Compound & Space group & System & Method & Remark & Result \\
\hline
AlN(10-10) slab with a single H adsorbed on every top-layer N and a single NH2 on every top-layer Al & - & band of the antisymmetric N-C stretch of CH3 bonded to N (mixed with the rock of CH3 bonded to N; the lower in wavenumber of 2 such; one mode per cell) at the reacting site after the step N-H* + Hf(NMe2)4 → N-Hf(NMe2)3* + HNMe2, 0.9 nm² cell & r²SCAN+rVV10 & the product may have lower forms & average length of the bonds undergoing the stretching vibration 1.454 Å \\
bare m-ZrO2(001) surface & - & ordered monolayer of the alcohol C12H26O (R-OH → RO* + H*, R = dodecyl, H* on a surface anion), 2.48 molecules per nm², 2 per cell & r²SCAN+rVV10 on rev-vdW-DF2 geometries & this kind of calculation missed its lab check; such changes were mostly too negative; the surface may rebuild to a lower form; includes a rearrangement of the surface & work function shift ΔΦ on coating (vacuum-level step, excluding band bending) -0.80 eV \\
a 4-atom Rh cluster on bare wurtzite ZnO(10-10) & - & lowest form found, unreacted with the surface & r²SCAN+rVV10 & this method missed its lab check; the intact adatom is only metastable; its magnetic state differs between methods & binding energy per atom relative to isolated adatoms (positive = bound) 1.27 eV; single-atom removal energy, referenced to an isolated adatom on the surface 1.58 eV \\
monoclinic Hf0.25Zr0.75O2, space group P21/c, doped with yttrium (6.25% of cation sites) and containing 1.56% compensating oxygen vacancies & - & stress-free, one quasi-random Zr23Hf7Y2O63 cell & HSE06 on r²SCAN+rVV10 geometries & not checked against measurements & calculated E_g (counting any defect levels) 5.2 eV \\
vapor-phase ligand metathesis of PtHCl(CO)2 with SiH4 giving PtH2(CO)2 and SiH3Cl & - & - & r²SCAN-D4//ωB97X-D3(BJ) & not checked against measurements & enthalpy change at 298 K from the separated reactants to the singlet activated complex of step 1 of 2 61.3 kJ/mol \\
single Os adatom on the Ni(100) surface & - & - & transition-state theory on RPBE & the same calculation in r2SCAN+rVV10 missed its lab check on barriers; the prefactor is assumed, and may be tenfold off & rate per path of the adatom exchange mechanism with a surface-layer atom at 25 °C 0.0016 s⁻¹; rate per path of the adatom exchange mechanism with a surface-layer atom at 100 °C 1.8 s⁻¹; rate per path of the adatom exchange mechanism with a surface-layer atom at 250 °C 5600 s⁻¹; rate per path of the adatom exchange mechanism with a surface-layer atom at 400 °C 470000 s⁻¹ \\
gaseous P(tBu)Cl2 & - & name: (tert-butyl)dichlorophosphine & binary-encounter-Bethe (BEB) theory on G0W0 levels//ωB97X-D3(BJ) & not checked against measurements & electron ionization (EI) cross-section peak energy 70 eV \\
bare hexagonal La2O3(0001) & - & ordered monolayer of the phosphonic acid C18H39O3P (R-PO(OH)2 → RPO3H* + H*, R = octadecyl, H* on a surface anion), 4.99 molecules per nm², 2 per cell & optB88-vdW on rev-vdW-DF2 geometries & this kind of calculation missed its lab check; such changes were mostly too negative; protons moved, so the layer isn't quite the equation's product; includes a rearrangement of the surface & work function shift ΔΦ on coating (vacuum-level step, excluding band bending) 0.22 eV \\
amorphous Ga-Zn-O with Ga:Zn = 1:2 & - & O atom (bonded to 1 Ga and 3 Zn at 1.87 to 2.13 Å) (the lower in coupling of 2 such), defect-free, quenched sample 7 & r²SCAN with semicore states & such values missed their lab check; a learned potential made the glass & C_Q(¹⁷O) -3.16 MHz \\
Br-adsorbed Ir(100) (θ = 0.9 Br/nm², initially adsorbate-free surface) & - & reaction HBr(g) → Br(surface) + 1/2 H2(g), 1.18 nm² cell & RPBE//r²SCAN+rVV10 & r2SCAN+rVV10 missed its lab check & average reaction energy from zero to this coverage -0.99 eV \\
pristine Ag(111) & - & Cl atom (bonded to 3 Ag of the surface) of the adsorbed product of the step TiCl4 → TiCl3* + Cl*, coverage 0.87 per nm² & PBEsol ΔSCF on r²SCAN+rVV10 geometries & not checked against measurements; the product may have lower forms & BE(Cl 2p3/2) + Φ(adsorbate-free surface) − BE(Cl 2p3/2, Cl bonded to Ti in TiCl4 gas) -3.75 eV \\
ordered Hf0.5Zr0.5O2 & Pc, monoclinic & F–La complex (F_O–La_Hf), an ordered alloy, in its lowest form at each charge & DD-r²SCAN & the supercell may bias an open shell's anisotropy; not checked against measurements & change in formation energy per unit tensile biaxial strain in the (001) plane for charge state -1 with the Fermi level at the valence band maximum -285 meV/%; linear coefficient of E_f(ε) for uniaxial stress in the [100] direction, ε > 0 in tension, charge state -1, ε_F at the VBM -43 meV/% \\
freestanding (001)-oriented HfO2 thin film 6 cation layers thick, cut from the ferroelectric orthorhombic Pca2_1 phase & - & polar axis c, with 1 HF taken up on each face per 26 Å² cell, faces named by its polarization as cut & r²SCAN on r²SCAN+rVV10 geometries & not checked against measurements; the film left that phase as it relaxed, and what it became depends on the search; rough, as the bare film leaves this phase & integral adsorption energy per HF, starting from the uncovered film (negative for exothermic uptake) -2.475 eV \\
NbC (niobium carbide) & Fm-3m, cubic & F interstitial defect (F_i), most stable site, F takes a site of C and pushes that atom out, F next to 6 Nb and 4 C, host C displaced off the lattice sites & DFT-r2SCAN & rough, from a coarse k-mesh & relaxation volume 11.8 Å^3 \\
wurtzite gallium nitride & P63mc, hexagonal & As–Mn complex (As_N–Mn_Ga), charge -1, spin 5/2, about C3v symmetry, nucleus: Ga with 4 N at 1.90 to 1.96 Å, 3.23 Å from the atom with the most spin, mean of 6 alike & DD-PBE0 on HSE06 geometries & the isotropic part lacks core polarization & isotropic hf interaction constant a of ⁶⁹Ga 13.3 MHz; dipolar hyperfine coupling T(⁶⁹Ga) (A∥ = A_iso + 2T) 0.67 MHz \\
rhombohedral barium titanate & R3m, rhombohedral & Ta dopant on a Ba site (Ta_Ba) & r²SCAN with HSE06 band edges + a polaron self-interaction correction & - & 0–0 transition energy for hole capture starting from charge state +2 3.42 eV; relaxation energy E_rel (hole capture, initial charge +2) 0.47 eV; mean phonon energy ħω for hole capture at q = +2 82 meV; Huang–Rhys factor (lower bound) for hole capture in the +2 charge state 5.7; classical barrier ΔE_b for non-radiative hole capture in the +2 charge state 4.63 eV; emission linewidth at 300 K for hole capture by the +2 charge state 0.48 eV \\